First-principles data

Formula & Symmetry & Case & observed & Method & Remark & Result \\
\hline
tetragonal TiSn$_2$O$_6$ (titanium tin oxide) & P4$_2$/mnm & gap: HSE06, wavelength: 589, thickness: 500 & - & r²SCAN & - & calculated E$_P$ at the smallest direct gap 0.00 eV \\
ThZrC2 & R-3m & - & - & r²SCAN & - & shear modulus 110 GPa; E 273 GPa \\
orthorhombic La$_4$ZnTe$_3$ (lanthanum zinc telluride) & Cmmm & (2 0 1) facet & - & r2SCAN+rVV10 & - & surface energy per unit area 0.7 J m-2 \\
tetragonal ScAg$_{16}$B$_{15}$Se$_{32}$ & I-4 & - & - & r2SCANh & - & magnetic moment per atom 0.0 μB per atom \\
tetragonal Sc-Pd compound Sc$_5$Pd$_3$ & P4/mmm & - & - & r²SCAN & - & magnetic moment per atom 0.3 μB per atom \\
rhombohedral Sr$_{24}$V$_{15}$O$_{64}$As & R3m & - & - & r²SCAN & - & average volume per atom 14 Å3/atom \\
half-Heusler ZrNiSn & F-43m & - & - & r2SCAN+rVV10 & - & magnetic moment per atom 0.0 μB per atom \\
monoclinic V$_5$Se$_8$ (vanadium selenide) & C2/m & (1 1 -1) facet & - & r²SCAN & on (11−1), next to Se and V & activation barrier E$_a$ for N$_2$(ads) dissociation calculated with the r2SCAN functional 4.83 eV; dissociative adsorption barrier of gas-phase N$_2$ (r2SCAN) 4.58 eV; E$_{FS}$(N$_2$ dissociation, adjacent fragments, r²SCAN) 3.58 eV; TS energy for N$_2$ bond scission calculated with the r2SCAN meta-GGA 4.579 eV \\
tetragonal Pd-Au compound Pd$_4$Au & I4/m & (1 0 0) facet & - & r²SCAN & - & surface energy per unit area 1.7 J m-2 \\
rhombohedral GdB (gadolinium boride) & R-3m & (0001) facet & - & r2SCAN+rVV10 & - & surface energy per unit area 0.9 J m-2 \\
monoclinic Ba$_3$LaS$_4$ (barium lanthanum sulfide) & P2/c & neutral S monovacancy, under sulfur-rich conditions & - & r2SCAN+rVV10 & - & defect formation enthalpy ΔH$_f$ 5.4 eV \\
monoclinic Ta$_2$V$_3$C$_4$ (tantalum vanadium carbide) & C2/m & (0 0 1) facet & - & r²SCAN & - & electron work function 3.6 eV \\
orthorhombic La$_4$Ge$_7$ (lanthanum germanide) & C222$_1$ & - & - & r²SCAN & - & shear modulus 35 GPa; E 90 GPa \\
hexagonal Ti-Cu-Al compound TiCu$_3$Al$_2$ & P6$_3$/mmc & - & - & r²SCAN & - & compression modulus 139 GPa \\
perovskite InBiO$_3$ & Pna2$_1$ & (1 1 0) facet & - & r²SCAN & - & ionisation energy 5.6 eV \\
GaMo$_2$C MAX phase & P6$_3$/mmc & - & - & GGA-PBEsol & - & average volume per atom 13 Å3/atom \\
triclinic Ca$_{12}$PdV$_7$O$_{32}$ (calcium palladium vanadium oxide) & P1 & - & - & r²SCAN & - & average volume per atom 13 Å3/atom \\
monoclinic InAl$_3$N$_4$ (indium aluminum nitride) & Cm & Mn incorporated on the In sublattice & - & r2SCAN, against HSE06's band edges & - & donor ionisation energy (E$_C$ − E$_D$) 1.95 eV; acceptor ionization energy ΔE$_A$ from the valence band edge 2.48 eV; min(E$_T$ − E$_V$, E$_C$ − E$_T$) for the deepest defect level 1.55 eV \\
cubic ZrPbO$_3$ & Pm-3m & - & - & r2SCANh & - & formation energy per atom -2.7 eV/atom \\
orthorhombic SrO$_2$ (strontium oxide) & Immm & - & SrO2 (I4/mmm): formation enthalpy -641.42 kJ/mol (298 K) & r²SCAN & - & formation energy per atom -2.1 eV/atom \\
monoclinic Pb$_3$HgNb$_2$O$_9$ (lead mercury niobium oxide) & Cm & neutral O monovacancy & - & r²SCAN & - & change in net spin moment caused by a single vacancy 0.00 μ_B \\
MnNiSi2 & P21 & (100) surface & - & r²SCAN & - & energy of hydrogen adsorption with the regularized-restored SCAN (r²SCAN) functional -0.24 eV; E$_{ads}$ of CH$_3$ (r2SCAN) 0.11 eV; E$_{ads}$(H) − E$_{ads}$(CH$_3$) (r²SCAN) -0.35 eV \\
monoclinic Mn-Fe compound Mn$_5$Fe & C2/m & - & - & r²SCAN & 39% if the elements aren't told apart & Wulff area fraction of the main facet family 21 % \\
tetragonal CaCu$_4$P$_2$ (calcium copper phosphide) & P4$_2$/mnm & (2 0 1) facet & - & r²SCAN & - & surface energy per unit area 1.1 J m-2 \\